Computed values

Si substituting for Ru at the Σ7 (321)[-111] symmetric tilt grain boundary in CsCl-type RuAl, substituting for Ru 2.2 Å from the boundary plane, one solute atom per 1.00 nm²; r²SCAN (remark: not checked against measurements); energy change on moving the solute from a substitutional site in bulk RuAl to the segregation site -0.60 eV
Cu_Al at the RuAl(110)//Ti(0001) CSL interface, one solute atom per 1.26 nm², matched at 10:18 surface cells, rotated by 5.3°, Ti strained by -2.2% and -4.2%; GGA-PBEsol (remark: not checked against measurements; an idealized interface, with no sites tried inside the Ti; a lower structure may exist; a lower, rearranged form isn't counted); energy of the solute at its most stable segregation site minus that on a substitutional site in bulk RuAl -0.58 eV
W_Al substitutional defect at the coincidence-site interface of RuAl(110) and TiN(111) with N termination of TiN, one solute atom per 1.64 nm², matched at 13:21 surface cells, rotated by 11.3°, TiN strained by 1.7% and -1.2%; r²SCAN (remark: not checked against measurements; an idealized interface, with no sites tried inside the TiN); energy of the solute at its most stable segregation site minus that on a substitutional site in bulk RuAl 0.06 eV